DFT results

Within r2SCAN+rVV10, PoSbBr (P3m1) is found to have an electron effective mass of 0.10 m_e.